BaCaCuF7 in #14
functional: r2SCAN meta-GGA
magnitude of e²qQ/h at the Ca site: 3.19 MHz
highest Ca NQR frequency: 0.681 MHz
Vzz at the Cu nucleus: -2.90 ×10²¹ V/m²
η of the EFG at Cu: 0.05
magnitude of e²qQ/h at the Cu site: 15.4 MHz
highest Cu NQR frequency: 7.71 MHz

TiNbIn in #194
functional: r2SCAN meta-GGA
magnitude of e²qQ/h at the Nb site: 7.43 MHz
highest Nb NQR frequency: 1.24 MHz
Vzz at the In nucleus: 3.47 ×10²¹ V/m²
η of the EFG at In: 0.00
magnitude of e²qQ/h at the In site: 64.7 MHz
highest In NQR frequency: 10.8 MHz